orthorhombic silica in P2_12_12_1 (-1% biaxial strain in the (010) plane) was studied in BKS (force field), where its strain energy per atom equals 0.463 meV/atom and its average in-plane stress (tensile positive) equals -0.599 GPa. rhombohedral KIn2TiCl6 in R3 (-3% uniaxial strain along [1-100], other dimensions held) was studied in PET-OMat-S (machine-learned potential), where its strain energy per atom equals 2.150 meV/atom and its axial stress under uniaxial loading (tensile positive) equals -0.751 GPa.